Computed values

Y₂NiPtSi₄ (Amm2)
functional: r2SCAN
silicon 3p occupation number per atom: 2.9
Si 3p-band center vs. E_F (occupied states): -3.97 eV

C15H12N2OS (P-1)
functional: r2SCAN+rVV10 shifted to the HSE06 gap
calculated offset of the absorption onset above the band gap: 0.38 eV
threshold energy for direct absorption of 10 per micrometer: 2.74 eV
direct contribution to the absorption coefficient at 589 nm: 0.00 per μm
ideal solar cell efficiency for a 0.5 μm thick absorber with direct absorption only: 5.2 %

Au₅GeBi (P4/mmm)
functional: r2SCAN
remark: metallic, and in good metals electrons carry most of the heat
B/G: 11.3
P-wave velocity V_P: 2.80 km/s
transverse wave speed c_T: 0.79 km/s
Debye-averaged speed of sound: 0.90 km/s
Debye temperature θ_D: 97 K
minimal lattice thermal conductivity (k_min): 0.32 W/(m K)

K₂AgP (Cmcm)
functional: r2SCAN+rVV10
nearest-neighbour Ag–P distance: 2.44 Å
first-neighbor distance r(K–K): 3.32 Å